## Pb₄Cd₂Te₃Se₃ (C2)
PET-MAD-S 1.6 (machine-learned potential) results
remark: doubtful: the cell and its end members may not have kept one structure
formation energy referenced to the Immm phases of Pb₂CdSe₃ and Pb₂CdTe₃: 12.58 meV per atom

## NbMnFeAl (F4̄3m), Al_{Fe}⁰ defect, periodic cell with 32 atoms
optB86b-vdW results
DOS within ~0.4 eV of EF: 0.931 states/eV per atom
spin polarisation in the vicinity of the Fermi level: -45.05 %
total spin moment per cell: 6.569 μB
largest atomic spin magnetic moment: 0.783 μB